DFT results

clean GaAs(110), strained by −3.0% in its plane, neutral Zn atom on Ga's site, 1.27 nm² cell / RPBE//r²SCAN+rVV10 (remark: r2SCAN+rVV10 missed its lab check) / segregation energy from the sixth atomic layer to the top atomic layer, negative if favourable: -0.02 eV / E_seg (layer 6 → layer 2), negative if favorable: -0.05 eV / segregation energy from the sixth atomic layer to the third atomic layer, negative if favourable: 0.04 eV / segregation energy from the sixth to the fourth atomic layer, negative if favourable: 0.00 eV